[scalar-relativistic r2SCAN] isolated La⁰–Hf⁰ atom pair, lowest state found, E(AB) − E(A) − E(B) (remark: not checked against measurements): interaction energy (0.4 Å apart) = 8573.4 eV, interaction energy (0.45 Å apart) = 5905.1 eV, interaction energy (0.5 Å apart) = 4209.2 eV, interaction energy (0.6 Å apart) = 2289.1 eV, interaction energy (0.7 Å apart) = 1301.1 eV, interaction energy (0.8 Å apart) = 769.4 eV